{"compound": "Sc₆HfS₈", "space_group": "Fm-3m", "method": "DFT-r2SCAN", "bulk modulus B [GPa]": 95}
{"compound": "Mn₂CoPd₉", "space_group": "P4/mmm", "method": "DFT-r2SCAN", "bulk modulus B [GPa]": 167}
{"compound": "Ba2Au3Sn4Bi", "space_group": "P-4m2", "method": "DFT-r2SCAN", "bulk modulus B [GPa]": 59}
{"compound": "TiFeZn", "space_group": "I4mm", "method": "DFT-r2SCAN", "bulk modulus B [GPa]": 115}
{"compound": "ZnFe2(SeO3)4", "space_group": "Pc", "method": "r2SCAN+U", "bulk modulus B [GPa]": 53}
{"compound": "CaLaCu₂Si₂", "space_group": "P-3m1", "method": "DFT-r2SCAN", "bulk modulus B [GPa]": 75}
{"compound": "Rh5Zn2GeB2", "space_group": "P4/mbm", "method": "DFT-r2SCAN", "bulk modulus B [GPa]": 227}
{"compound": "Ir₂In₃", "space_group": "P-3m1", "method": "DFT-r2SCAN", "bulk modulus B [GPa]": 150}